formula, symmetry, case, theory, remark, upper limit of the stable charge-state range [e], lower end of the stable charge-state range [e]
t-HfO₂, -, Cd replacing Hf, DD-RSH-CAM, a further charge may be stable, 0.00, -2
rhombohedral YOF, "R3̄m, No. 166", Ba replacing Y, DD-RSH-CAM, this method missed its lab check, 3, -1
cubic InAl₃P₄, "P4̄3m, No. 215", "Na replacing In, alloy with ordered site occupancies", hybrid DFT (HSE06), -, 1, -2
cubic Zn₄SeS₃, "P4̄3m, No. 215", "Ni interstitial, alloy with ordered site occupancies", r²SCAN with HSE06 band edges, a lower state may be missing, 2, 0.00
monoclinic ScAl₇N₈, "Cm, No. 8", "Er replacing Sc, alloy with ordered site occupancies", r²SCAN with HSE06 band edges, -, 1, 0.00
orthorhombic Si₂CN₄, "Aea2, No. 41", Sb replacing C, hybrid DFT (HSE06), the carriers may be the host's own; a charge may not be stable; this method missed its lab check, 1, -3
zinc-blende CdS, F-43m, "vanadium (V, which isn't a vacancy) on Cd's site", DD-RSH-CAM, this method missed its lab check, 1, 0.00
orthorhombic SrBi₂Ta₂O₉, "Cmc2₁, No. 36", Mo replacing Ta, r²SCAN with HSE06 band edges, -, 1, -1